Simulation summary

Crystal; Functional; Remark; Result
gas-phase abstraction Mo((CH3)3CN)2Cl2 + SiH3 → Mo((CH3)3CN)2Cl + SiH3Cl; PW6B95-D3(BJ)//ωB97X-D3(BJ); "the same calculation in ωB97M-V missed its lab check on activation energies; the saddle lies below the separated products"; ΔH‡(298 K) relative to separated reactants on the doublet surface -46.4 kJ/mol
the gas-phase protolysis Rh(CH2CHCHCH2)Cp + CH3C(O)OH → Rh(CH2CHCHCH2)(CH3C(O)O) + CpH; ωB97M-V//ωB97X-D3(BJ); this method missed its lab check on activation energies; activation enthalpy ΔH‡ at 298 K for the singlet pathway from isolated reactants 117.6 kJ/mol
B(CH3)3 + HI → BI(CH3)2 + CH4 (gas-phase protonolysis); PBE0-D3(BJ)//ωB97X-D3(BJ); the same calculation in ωB97M-V missed its lab check on activation energies; activation enthalpy ΔH‡ at 298 K for the singlet pathway from isolated reactants 46.8 kJ/mol
WOCl3F + HCl → WOCl4 + HF (gas-phase protonolysis); ωB97M-V//ωB97X-D3(BJ); this method missed its lab check on activation energies; activation enthalpy ΔH‡ at 298 K for the singlet pathway from isolated reactants 45.7 kJ/mol